Simulation summary

| crystal | space group | system | theory | remark | substitution energy [eV] |
|---|---|---|---|---|---|
| stannite CZTSe | - | Pd(Cu) defect, on 1 of 8 sublattice sites | PBEsol | - | 0.56 |
| Ni6SiS2 | I4mm | Al(Si) defect, on 1 of 4 sublattice sites | HSE06 | - | -0.34 |
| Hf4O | C2/c | Ta(Hf) defect (14-fold site), on 1 of 24 sublattice sites | PBEsol | - | 0.80 |
| VGa2Al8 | P-1 | Zn(Ga) defect, on 1 of 6 sublattice sites | PBEsol | - | 0.06 |
| delta-Al3Ni2 | - | Pt(Al) defect (6-fold site), on 1 of 18 sublattice sites | BEEF-vdW | - | 1.16 |
| Co2NiCuAl4 | P4mm | Fe(Ni) defect, on 1 of 4 sublattice sites | r2SCAN | doubtful | 0.75 |
| Mg6Rh2Pt | P-3m1 | Cu(Rh) defect, on 1 of 8 sublattice sites | LDA | doubtful: it includes the strain energy of another functional's geometry | 1.25 |
| β-aluminum titanate | - | Ca(Ti) defect, on 1 of 6 sublattice sites | HSE06 | doubtful: it includes the strain energy of another functional's geometry | 5.95 |
| Ta2WS5Se | Cm | N(S) defect (site 3 of 3), on 1 of 20 sublattice sites | r2SCAN+D3(BJ) | - | 1.55 |
| orthorhombic germanium selenide | - | Si(Ge) defect, on 1 of 16 sublattice sites | r2SCAN | doubtful: it includes the strain energy of another functional's geometry | 0.48 |
| Hf2Ti2GeSi7 | C2 | As(Ge) defect, on 1 of 4 sublattice sites | r2SCAN | - | -0.44 |
| In5As2Sb3 | Cm | Se substituting for Sb (site 2 of 3), 1 in 9 | PBEsol+D3(BJ) | doubtful: it includes the strain energy of another functional's geometry | -0.58 |
| La2Pd4Ga3Si | C222 | Hg(Ga) defect (4-fold site), on 1 of 9 sublattice sites | PET-OMAD-S (machine-learned potential) | - | 0.58 |
| Zn3SSeTe | Imm2 | P substituting for Se, 1 in 5 | r2SCAN | - | 1.87 |
| Al5P2As2Sb | Cm | Ge(P) defect (site 1 of 2), on 1 of 10 sublattice sites | HSE06 | doubtful: it includes the strain energy of another functional's geometry | 2.28 |
| CuSO3 | C2/m | Se(O) defect (2-fold site), on 1 of 18 sublattice sites | TM | doubtful: it includes the strain energy of another functional's geometry | 2.48 |
| Ba5La3S8 | R-3m | Sr substituting for Ba (site 2 of 3), 1 in 10 | r2SCAN | - | -0.20 |
| La2Au | Pnma | Ag(Au) defect, on 1 of 8 sublattice sites | HSE06 | doubtful: it includes the strain energy of another functional's geometry | 1.25 |
| MgZn5Te6 | P3m1 | As substituting for Te (site 5 of 6), 1 in 18 | MACE-MPA-0 (machine-learned potential) | - | 1.12 |
| hexagonal BaFeO3 | - | Re(Fe) defect (site 1 of 2), on 1 of 6 sublattice sites | PBEsol | doubtful | -2.03 |
| LaPd5P | P4/mmm | Se(P) defect, on 1 of 4 sublattice sites | vdW-DF3-opt1 | - | 1.07 |
| zinc silicon nitride (ZnSiN2) | I-42d | In(Zn) defect, on 1 of 8 sublattice sites | MACE-MPA-0 (machine-learned potential) | - | 1.22 |
| MnP-type palladium monosilicide | Pnma | Mg(Pd) defect, on 1 of 16 sublattice sites | HSE06 | doubtful: it includes the strain energy of another functional's geometry | 2.13 |
| AgBi2Se3Cl | P21/m | S(Cl) defect, on 1 of 4 sublattice sites | HSE06 | doubtful: it includes the strain energy of another functional's geometry | 2.28 |